With HSE06 on r2SCAN geometries, we obtain for an O atom (bonded to 2 In and 2 Ga; to 1 In and 2 Ga without the defect; 2.41 Å from the defect) at interstitial H (charge -1; as H on metal; nearest metals Ga at 1.6 Å, Ga at 1.8 Å, Ga at 2.6 Å, Zn at 2.7 Å and Zn at 3.4 Å) in low-density a-InGaZnO4 (ρ = 5.24 g/cm³) (remark: such values missed their lab check; a learned potential made the glass; usually not the lowest form at this charge) a ¹⁷O quadrupole coupling constant (C_Q) of -2.01 MHz.